Computed values

Q: What does DFT-PBE give for orthorhombic La2LuAl3O9 in Cmmm, no. 65 (under 6 GPa)?
A: The reciprocal of the direction-averaged inverse hole effective mass is 0.861 m0.

Task: estimate the revPBE+D3(BJ) result for an isolated sheet of Bi2PCl2I.
Answer: CBM depth below vacuum 3.76 eV

Q: What does SCAN give for Sr2HfTiO6 in Pmm2 (+3% biaxial strain in the (001) plane, other dimensions held)?
A: The CBM effective mass is 1.60 m0.

Q: What does DFT-PBEsol give for orthorhombic BiInO3 in Pnma, no. 62 (+3% (001) biaxial strain)?
A: The computed energy band gap is 2.13 eV.

Q: What does HSE06@PBE give for monoclinic K2TaNbO6 in Pm, no. 6 (-4.5% (001) biaxial strain)?
A: The computed lowest direct band-gap energy E_dir is 4.580 eV.

Q: What does DFT-PBEsol give for Ti2ZrSnO8 in I-4 (+2.4% uniaxial strain along [001])?
A: The a-axis length is 4.908 Å, the c is 10.77 Å, the ρ is 5.552 g/cm3, the mean nearest-neighbour distance is 1.892 Å, the d_min(Ti–first shell) is 1.842 Å and the maximum first-shell Ti–neighbour separation r_max is 1.861 Å.

Q: What does DFT-PBE give for cubic Cs2GeCl6 in Fm-3m, no. 225 (-0.75% (001) biaxial strain)?
A: The lowest optical-branch frequency at the BZ center (negative for an imaginary mode) is 49.05 cm-1.

Q: What does DFT-PBEsol give for TiTa2AlC2 in P3m1?
A: The a-axis length is 3.084 Å, the c is 18.71 Å, the ρ is 9.928 g/cm3, the mean nearest-neighbour distance is 2.258 Å, the d_min(Ta–first shell) is 2.138 Å and the maximum first-shell Ta–neighbour separation r_max is 2.224 Å.

Task: estimate the PBE+U result for monoclinic MnV2SnO6 in P21/m, no. 11.
Answer: a-axis length 5.233 Å, unit-cell edge length b 7.805 Å, c 5.418 Å and β (conventional cell) 90.20 degrees

Task: estimate the GW (G₀W₀@PBEsol) result for ScAlN2 in P4/mmm (+1.6% biaxial strain in the (110) plane).
Answer: computed energy band gap 1.85 eV

Q: What does DFT-PBE give for orthorhombic InLi7O4 in Pmmm, no. 47?
A: The density of electronic states g(E) within roughly 0.4 eV on either side of the Fermi level is 0.227 states/eV per atom.

Q: What does PBE+rVV10L give for HfSeTe in P3m1 (at 2 GPa)?
A: The N(EF) is 0.245 states/eV per atom and the average electron speed at the Fermi level is 4.147 10⁵ m/s.